Computed values

Within r²SCAN+rVV10 with HSE06 band edges, Pm-3m SrHg(111) on P63mc AlN(11-20) (remark: this method failed a lab check: a barrier's change between two metals on one substrate) is found to have an electron barrier height of 2.77 eV and a hole barrier height of 2.87 eV.